First-principles data

According to r2SCAN shifted to the HSE06 gap, La4OS4Cl2 in Cmc21 has a refractive index n along [100] at λ = 589 nm of 2.42, a b-axis refractive index at 589 nm of 2.36 and a c-axis refractive index at 589 nm of 2.42.
At the r2SCAN+U shifted to the HSE06 gap level, CoK2O2 in P21/c, monoclinic shows a n at 589 nm along the indicatrix axis 16° from the crystallographic c axis of 1.73, a b-axis refractive index at 589 nm of 1.77 and an index of refraction at 43° to the a-axis for a wavelength of 589 nm of 1.85.
According to r2SCAN+rVV10 shifted to the HSE06 gap, CdKRb2Br5 in I4/mcm, tetragonal has a refractive index for 589 nm light polarised normal to the c axis of 1.76 and a c-axis refractive index at 589 nm of 1.77.
At the r2SCAN shifted to the HSE06 gap level, TiCr3Mg2S8 in R-3m, rhombohedral shows a refractive index for 589 nm light polarised normal to the c axis of 2.31 and a c-axis refractive index at 589 nm of 2.15.